Simulation summary

When a Ga atom (bonded to 5 O; 3.06 Å from the defect) at an O vacancy holding two H (charge 0; as two H on metals; the missing O was bonded to 1 In and 2 Ga; nearest metals In at 1.9 Å, Ga at 2.0 Å, Ga at 2.5 Å, Ga at 3.2 Å and Ga at 3.6 Å) in amorphous InGaZnO_x (In/Ga/Zn molar ratio 2/3/1) is calculated with r2SCAN (remark: such values missed their lab check; a learned potential made the glass; includes a lasting rearrangement of the glass), the ⁷¹Ga quadrupolar coupling constant C_Q is 10.8 MHz and the quadrupole asymmetry parameter η is 0.60.
When a Ga atom (bonded to 4 O; 3.06 Å from the defect) at an O vacancy (charge +2; the missing O was bonded to 1 In, 1 Ga and 1 Zn; nearest metals Zn at 2.4 Å, Ga at 2.8 Å, In at 2.9 Å, Ga at 3.1 Å and Ga at 3.2 Å) in amorphous InGaZnO_x (In/Ga/Zn molar ratio 1/2/1) is calculated with r2SCAN (remark: such values missed their lab check; a learned potential made the glass; the sign means little, as η is near 1), the ⁷¹Ga quadrupolar coupling constant C_Q is -16.1 MHz and the quadrupole asymmetry parameter η is 0.92.
When a Ga atom (bonded to 4 O; 3.05 Å from the defect) at an O vacancy holding one H (charge +1; as H on metal; the missing O was bonded to 3 Ga; nearest metals Ga at 1.8 Å, Ga at 2.0 Å, Ga at 2.1 Å, Ga at 3.1 Å and Ga at 3.6 Å) in amorphous ternary oxide containing indium and gallium in a mole ratio of 1 to 5 is calculated with HSE06 on r2SCAN geometries (remark: such values missed their lab check; a learned potential made the glass), the ⁷¹Ga quadrupolar coupling constant C_Q is -15.3 MHz.
We ran LAK on r2SCAN geometries on a Ga atom (bonded to 4 O; 2.40 Å from the defect) at interstitial H (charge -1; as H on metal; nearest metals Ga at 1.6 Å, Ga at 2.4 Å, Zn at 3.0 Å, Zn at 3.2 Å and Zn at 3.3 Å) in amorphous Ga-Zn oxide (Ga:Zn = 1:2) (remark: such values missed their lab check; a learned potential made the glass; usually not the lowest form at this charge; includes a lasting rearrangement of the glass) and found that its ⁷¹Ga quadrupolar coupling constant C_Q is 19.7 MHz.
When a Ga atom (bonded to 5 O; 3.22 Å from the defect) at interstitial H (charge -1; as a hydroxyl; nearest metals Ga at 2.5 Å, Ga at 2.5 Å, Ga at 2.7 Å, Ga at 2.9 Å and Zn at 2.9 Å) in amorphous In-Ga-Zn oxide (In:Ga:Zn = 1:4:1) is calculated with r2SCAN (remark: such values missed their lab check; a learned potential made the glass; metals trap two of the electrons, and in HSE06 such forms are almost never as stable as charge +1; includes a lasting rearrangement of the glass), the ⁷¹Ga quadrupolar coupling constant C_Q is 10.7 MHz and the quadrupole asymmetry parameter η is 0.55.
We ran HSE06 on r2SCAN geometries on a Ga atom (bonded to 4 O; 3.23 Å from the defect) at interstitial H (charge +1; as a hydroxyl; nearest metals Ga at 2.5 Å, In at 2.6 Å, In at 2.7 Å, Ga at 2.9 Å and Zn at 3.0 Å) in amorphous In-Ga-Zn oxide (In:Ga:Zn = 1:1:2) (remark: such values missed their lab check; a learned potential made the glass) and found that its ⁷¹Ga quadrupolar coupling constant C_Q is 11.3 MHz.
We ran r2SCAN on a Ga atom (bonded to 4 O; 2.70 Å from the defect) at interstitial H (charge -1; as a hydroxyl; nearest metals Ga at 2.3 Å, Zn at 2.6 Å, In at 2.7 Å, Ga at 2.7 Å and Ga at 3.0 Å) in amorphous In-Ga-Zn oxide (In:Ga:Zn = 3:2:1) (remark: such values missed their lab check; a learned potential made the glass; it may ionize in a larger cell; metals trap two of the electrons, and in HSE06 such forms are almost never as stable as charge +1; the sign means little, as η is near 1) and found that its ⁷¹Ga quadrupolar coupling constant C_Q is 14.2 MHz and its quadrupole asymmetry parameter η is 0.90.
When a Ga atom (with a share of the trapped electrons; neighbours O at 1.93, 1.93, 2.00 and 2.27 Å; nearest metal Ga at 2.56 Å; 1.59 Å from the defect) at an O vacancy (charge 0; the missing O was bonded to 1 In, 2 Ga and 1 Zn; nearest metals Ga at 1.6 Å, Ga at 1.6 Å, In at 2.2 Å, Zn at 2.4 Å and In at 3.7 Å) in amorphous InGaZnO_x (In/Ga/Zn molar ratio 2/1/1) is calculated with LAK on r2SCAN geometries (remark: such values missed their lab check; a learned potential made the glass), the ⁷¹Ga quadrupolar coupling constant C_Q is 19.0 MHz and the quadrupole asymmetry parameter η is 0.54.
When a Ga atom (bonded to 5 O; 3.07 Å from the defect) at an O vacancy (charge 0; the missing O was bonded to 2 In and 1 Ga; nearest metals Ga at 1.6 Å, In at 1.9 Å, In at 2.6 Å, Ga at 3.1 Å and In at 3.6 Å) in amorphous ternary oxide containing indium and gallium in a mole ratio of 2 to 1 is calculated with LAK on r2SCAN geometries (remark: such values missed their lab check; a learned potential made the glass), the ⁷¹Ga quadrupolar coupling constant C_Q is -11.9 MHz.
When a Ga atom (bonded to 4 O at 1.83 to 1.91 Å) (the lower in coupling of 2 such) in amorphous ternary oxide containing indium and gallium in a mole ratio of 1 to 2 (pristine, quenched model 3) is calculated with r2SCAN with semicore states (remark: such values missed their lab check; a learned potential made the glass), the ⁷¹Ga quadrupolar coupling constant C_Q is 19.7 MHz.
We ran r2SCAN with semicore states on a Ga atom (bonded to 4 O at 1.83 to 1.87 Å) (the 2nd highest in coupling of 3 such) in amorphous ternary oxide containing gallium and zinc in a mole ratio of 5 to 1 (pristine, quenched model 4) (remark: such values missed their lab check; a learned potential made the glass) and found that its ⁷¹Ga quadrupolar coupling constant C_Q is 13.8 MHz.
When a Ga atom (bonded to 5 O; to 4 O without the defect; 2.59 Å from the defect) at an O vacancy with one H 2.6 Å away (charge -1; as H on metal; the missing O was bonded to 1 In, 1 Ga and 1 Zn; the metals nearest to the vacant site are In at 1.5 Å, Ga at 1.6 Å, Ga at 2.6 Å, Ga at 3.5 Å and Ga at 3.6 Å) in amorphous InGaZnO4 is calculated with LAK on r2SCAN geometries (remark: such values missed their lab check; a learned potential made the glass; the structure isn't a minimum in HSE06; metals trap two of the electrons, and in HSE06 such forms are almost never as stable as charge +1), the ⁷¹Ga quadrupolar coupling constant C_Q is 30.5 MHz.